Calculated properties

Hartree-Fock gives Cd4Sn3GeAs8 in C2 (remark: doubtful: it includes the strain energy of another functional's geometry) an energy of mixing from CdSnAs2 and CdGeAs2 in the I-42d structure of 5.924 meV/atom.